Computed values

As3 Ba3 Rh1 (space group P6₃) | r²SCAN | total magnetic moment per atom 0.00 Bohr magnetons per atom
Ir1 Pt1 Sb1 Si1 Sn1 (space group Pnma) | r2SCAN+rVV10 | total magnetic moment per atom 0.00 Bohr magnetons per atom
Ag2CuSbO4 (space group P-1) | r2SCAN+rVV10 | total magnetic moment per atom 0.00 Bohr magnetons per atom
RuNb2O5 (space group P-1) | r²SCAN (remark: the magnetic order is undecided) | total magnetic moment per atom 0.00 Bohr magnetons per atom